r2SCAN predicts that BaIrO3 in C2/c has a formation energy from the elements of -1.79 eV per atom.
PBEsol gives Hf₃TlC₂ in #194 a formation energy from the elements of -0.83 eV per atom.